Simulation summary

compound	space group	case	theory	ionization potential [eV]
ordered Mg0.2Zn0.8S	R3m, No. 160	(11-20) surface plane, 7.8 Å thick layer	DFT-LDA	6.28